{"compound": "zinc silicon nitride (ZnSiN2)", "space_group": "R3m", "system": "(11-20) facet, 4.6 Å film", "method": "PBEsol+D3(BJ)", "ionization potential (IP) [eV]": 5.56}
{"compound": "silver bismuth sulfide (AgBiS2)", "space_group": "R-3m", "system": "(11-20) facet, 8.0 Å film", "method": "HSE06@PBE", "ionization potential (IP) [eV]": 5.16}